Simulation summary

Co substituting for Ni at the Σ3 (111)[1-10] symmetric tilt grain boundary in CsCl-type NiAl, one solute atom per 0.57 nm²; RPBE (remark: not checked against measurements); ΔW_sep per solute atom (Rice-Wang), solute at the most stable site of either fracture surface, negative for embrittlement -0.03 eV
S substituting for Si at the coincidence interface of Si-terminated CoSi2(111) with N-terminated wurtzite AlN(000-1), one solute atom per 1.10 nm², matched at 9:13 surface cells, rotated by 13.9°, AlN strained by 0.7% and 0.7%; RPBE (remark: the same calculation in r2SCAN missed its lab check; an idealized interface, with no sites tried inside the AlN; the conductor would break within itself first); Rice-Wang ΔW_sep per solute, solute retained on the cleaved CoSi₂ surface (< 0 embrittling) -1.24 eV